Calculated properties

At the DFT (PBEsol) level, NbWO<sub>4</sub> [Cmmm] shows a lowest q = 0 optical phonon frequency ν<sub>opt</sub> (minus sign if imaginary) of 126.8 cm-1.